YScZnGa(110) surface in F-43m, terminated by YScZnGa over YScZnGa | r2SCAN meta-GGA | average surface stress (fxx + fyy)/2 (positive in tension): 1.4 N/m
AsTeSe3 in P2_1/m | r²SCAN+rVV10 | rigid-layer exfoliation energy: 39.6 meV/Å² | bulk layer spacing d: 4.68 Å | shortest interlayer contact: 3.05 Å